compound  system  functional  mean distance from O to 3 Hf neighbours (for the defect's O with the longer distance to its nearest Hf) [Å]  mean distance from O to 2 Hf neighbours (for the defect's O with the shorter distance to its nearest Hf) [Å]  net spin moment [μB]
ferroelectric orthorhombic HfO2  O-O pair (O_i–O_i), q = -4, 3-coordinate O site, point group C1  r2SCAN  2.061  2.045  0